First-principles data

When tetragonal YbNi2P2 (I4/mmm) is calculated with DFT-PBEsol, the electron-phonon resistivity at room temperature along the direction of highest conductivity is 6.92 μΩ·cm, the ratio of the largest to the smallest principal resistivity is 1.90, the phonon-limited electrical resistivity at 77 K from the Ziman formula is 1.29 μΩ·cm, the phonon-limited (1/ρ)(dρ/dT) at room temperature is 0.38 % per K, the Drude transport lifetime τtr at room temperature is 27.1 fs and the unscreened plasma energy ħω_p calculated with the PBEsol functional is 4.22 eV.
We ran DFT-r2SCAN on trigonal LaAlSi2 (P-3m1) and found that its electron-phonon resistivity at room temperature along the direction of highest conductivity is 20.09 μΩ·cm, its ratio of the largest to the smallest principal resistivity is 9.17, its phonon-limited resistivity at 77 K from the Ziman formula (r2SCAN) is 3.38 μΩ·cm, its phonon-limited temperature coefficient of resistivity α (r2SCAN, 300 K) is 0.39 % per K, its τ_Drude (300 K, r2SCAN) is 12.0 fs and its Drude plasma frequency calculated with r2SCAN is 3.78 eV.
When Zr2Si2AsTe (P4/nmm) is calculated with DFT-r2SCAN, the electron-phonon resistivity at room temperature along the direction of highest conductivity is 17.43 μΩ·cm, the ratio of the largest to the smallest principal resistivity is 12.55, the phonon-limited resistivity at 77 K from the Ziman formula (r2SCAN) is 3.03 μΩ·cm, the phonon-limited temperature coefficient of resistivity α (r2SCAN, 300 K) is 0.383 % per K, the τ_Drude (300 K, r2SCAN) is 15.3 fs and the Drude plasma frequency calculated with r2SCAN is 3.57 eV.
We ran DFT-PBEsol on cubic MgPtBi (F-43m) and found that its electron-phonon resistivity at room temperature along the direction of highest conductivity is 11.50 μΩ·cm, its ratio of the largest to the smallest principal resistivity is 1.00 and its electrical resistivity of a square nanowire 8 nm wide at room temperature is 24.3 μΩ·cm.
We ran DFT-PBEsol on tetragonal NaRh2As2 (I4/mmm) and found that its electron-phonon resistivity at room temperature along the direction of highest conductivity is 36.21 μΩ·cm, its ratio of the largest to the smallest principal resistivity is 2.15, its phonon-limited electrical resistivity at 77 K from the Ziman formula is 8.56 μΩ·cm, its phonon-limited (1/ρ)(dρ/dT) at room temperature is 0.35 % per K, its Drude transport lifetime τtr at room temperature is 8.7 fs and its unscreened plasma energy ħω_p calculated with the PBEsol functional is 3.57 eV.
When hexagonal PbNbS2 (P63/mmc) is calculated with DFT-r2SCAN, the electron-phonon resistivity at room temperature along the direction of highest conductivity is 14.61 μΩ·cm, the ratio of the largest to the smallest principal resistivity is 3.29, the phonon-limited resistivity at 77 K from the Ziman formula (r2SCAN) is 3.39 μΩ·cm, the phonon-limited temperature coefficient of resistivity α (r2SCAN, 300 K) is 0.37 % per K, the τ_Drude (300 K, r2SCAN) is 13.8 fs and the Drude plasma frequency calculated with r2SCAN is 4.31 eV.
When ScSe (P63/mmc) is calculated with DFT-PBEsol, the electron-phonon resistivity at room temperature along the direction of highest conductivity is 26.62 μΩ·cm, the ratio of the largest to the smallest principal resistivity is 1.51, the phonon-limited electrical resistivity at 77 K from the Ziman formula is 4.79 μΩ·cm, the phonon-limited (1/ρ)(dρ/dT) at room temperature is 0.37 % per K, the Drude transport lifetime τtr at room temperature is 10.6 fs and the unscreened plasma energy ħω_p calculated with the PBEsol functional is 3.67 eV.
When Sr2Ag3Sb (P-6m2) is calculated with DFT-PBEsol, the electron-phonon resistivity at room temperature along the direction of highest conductivity is 21.81 μΩ·cm, the ratio of the largest to the smallest principal resistivity is 3.80, the phonon-limited electrical resistivity at 77 K from the Ziman formula is 6.61 μΩ·cm, the phonon-limited (1/ρ)(dρ/dT) at room temperature is 0.34 % per K, the Drude transport lifetime τtr at room temperature is 18.0 fs and the unscreened plasma energy ħω_p calculated with the PBEsol functional is 3.06 eV.
When tetragonal Ni2BeZn (P4/mmm) is calculated with DFT-PBEsol, the electron-phonon resistivity at room temperature along the direction of highest conductivity is 3.01 μΩ·cm, the ratio of the largest to the smallest principal resistivity is 1.77, the phonon-limited electrical resistivity at 77 K from the Ziman formula is 0.49 μΩ·cm, the phonon-limited (1/ρ)(dρ/dT) at room temperature is 0.40 % per K, the Drude transport lifetime τtr at room temperature is 27.1 fs and the unscreened plasma energy ħω_p calculated with the PBEsol functional is 6.53 eV.
We ran DFT-r2SCAN on BaPdAs (P63/mmc) and found that its electron-phonon resistivity at room temperature along the direction of highest conductivity is 23.46 μΩ·cm, its ratio of the largest to the smallest principal resistivity is 22.62, its phonon-limited resistivity at 77 K from the Ziman formula (r2SCAN) is 6.93 μΩ·cm, its phonon-limited temperature coefficient of resistivity α (r2SCAN, 300 K) is 0.35 % per K, its τ_Drude (300 K, r2SCAN) is 7.8 fs and its Drude plasma frequency calculated with r2SCAN is 4.28 eV.
We ran DFT-PBEsol on trigonal NaTi2O2N (P-3m1) and found that its electron-phonon resistivity at room temperature along the direction of highest conductivity is 37.16 μΩ·cm, its ratio of the largest to the smallest principal resistivity is 70.95, its phonon-limited electrical resistivity at 77 K from the Ziman formula is 5.52 μΩ·cm, its phonon-limited (1/ρ)(dρ/dT) at room temperature is 0.41 % per K, its Drude transport lifetime τtr at room temperature is 5.1 fs and its unscreened plasma energy ħω_p calculated with the PBEsol functional is 4.15 eV.
When orthorhombic RhSb (Pnma) is calculated with DFT-r2SCAN, the electron-phonon resistivity at room temperature along the direction of highest conductivity is 25.08 μΩ·cm, the ratio of the largest to the smallest principal resistivity is 1.65, the phonon-limited resistivity at 77 K from the Ziman formula (r2SCAN) is 5.47 μΩ·cm, the phonon-limited temperature coefficient of resistivity α (r2SCAN, 300 K) is 0.354 % per K, the τ_Drude (300 K, r2SCAN) is 12.1 fs and the Drude plasma frequency calculated with r2SCAN is 3.58 eV.